{"compound": "potassium selenide (K2Se5)", "space_group": "P2_12_12_1", "method": "r2SCAN+rVV10", "magnetic moment per atom [μ_B/atom]": 0.00}
{"compound": "CrPd5As", "space_group": "P4/mmm", "method": "r2SCAN", "magnetic moment per atom [μ_B/atom]": 0.00}
{"compound": "β-Ga2Se3", "space_group": "Cc", "method": "r2SCAN+rVV10", "magnetic moment per atom [μ_B/atom]": 0.00}
{"compound": "SbB3O6", "space_group": "C2", "method": "HSE06", "magnetic moment per atom [μ_B/atom]": 0.00}